With HSE06, we obtain for alpha-RbN3 in I4/mcm a calculated VBM–CBM gap of 5.60 eV. Calculations on the (112) facet of tetragonal Ga3 K1 in No. 119 with r2SCAN yield a γ_surf of 0.59 J m-2. With HSE06, we obtain for monoclinic O3 Sn2 in No. 14 a calculated minimum direct band gap of 2.65 eV, a volumetric mass density of 6.18 g/cm3 and an E_hull (compound itself excluded from the hull) of 10 meV atom⁻¹. With diffusion Monte Carlo on cohesion (with LDA's fixed nodes), we obtain for orthorhombic Br3 K1 Mg1 in No. 62 a DMC cohesive energy of 3.233 eV per atom.